Computed values

crystal	symmetry	method	field gradient Vzz (Sr) [×10²¹ V/m²]	field gradient's asymmetry (Sr)	quadrupole coupling size (Sr) [MHz]	highest NQR line (Sr) [MHz]	field gradient Vzz (Se) [×10²¹ V/m²]	field gradient's asymmetry (Se)
SrSeF	Immm, orthorhombic	r²SCAN	-5.53	0.03	40.8	6.80	58.4	0.02